First-principles data

HfFeSi2 in Pnma | r2SCAN | optical absorption per unit volume of a small spherical particle in water between 400 and 700 nm: 9.7 μm²/μm³ | optical absorption per unit volume of a small spherical particle in water between 700 and 1350 nm: 2.4 μm²/μm³
Cs2UI5Cl in I4mm | r²SCAN+U shifted to the HSE06 gap | n_o(589 nm): 1.95 | refractive index at 589 nm for light polarized along c: 1.93
Hf2V2GeSi in P4mm | r2SCAN | formation energy: -0.74 eV per atom
BaSrPI in R3m | r²SCAN+rVV10 | E_above_hull: 6 meV atom⁻¹ | E_coh: 3.98 eV per atom | crystallographic density D_x: 4.30 g cm⁻³ | energy of formation including the spin-orbit interaction: -1.684 eV per atom
Y6Sb2Te3Se in C2/m | r²SCAN+rVV10 | cell volume per atom: 28.3 Å³/atom
Sc4O5 in I4/m | r2SCAN | NN Sc–O separation: 2.15 Å
TaCuZn2 in P4mm | r2SCAN | plasma frequency ω_p: 6.21 eV | v_F,rms: 7.33 ×10⁵ m/s | ρ_0λ product: 9.84 ×10⁻¹⁶ Ω m² | minimum unscreened plasma frequency: 5.15 eV | maximum plasma frequency: 6.68 eV | figure of merit ρλ along the optimal transport axis: 8.50 ×10⁻¹⁶ Ω m²
TiV6Fe2 in C2/m | r2SCAN | (ρλ)_max (worst transport axis): 17.9 ×10⁻¹⁶ Ω m²
La2Pd4Ga3Bi in P-4m2 | r2SCAN | (ρλ)_max (worst transport axis): 50.0 ×10⁻¹⁶ Ω m²
Cu2P8Se3I2 in Pbcm | r²SCAN+rVV10 | closest P–P contact distance: 2.20 Å | NN Cu–P separation: 2.21 Å | NN P–Se separation: 2.27 Å | NN Cu–I separation: 2.59 Å
K4RuO5 in C2 | HSE06 | calculated bandgap: 2.66 eV
C7H10B2O5 in P-1 | r²SCAN+rVV10 | second-order elastic constant C24: 6.8 GPa | second-order elastic constant C25: 2.8 GPa | second-order elastic constant C26: 2.1 GPa | second-order elastic constant C34: 9.2 GPa | second-order elastic constant C35: 11.3 GPa | second-order elastic constant C36: 6.0 GPa